First-principles data

Task: estimate the PBEsol result for Zr-doped monoclinic HfO2 (P21/c, 25% of cation sites) with the dopants successively filling adjacent cation planes perpendicular to the a axis of the polar phase (Hf24Zr8O64 supercell, cell shape and volume relaxed to zero stress).
Answer: calculated energy gap (counting any defect levels) 3.74 eV

Q: What does LDA give for MgO in the rock-salt structure with Be occupying 1 of the 16 Mg sites in the cell ((001) thin film, +1% in-plane biaxial strain, Cm symmetry) (remark: not checked against measurements)?
A: The calculated energy gap is 4.79 eV.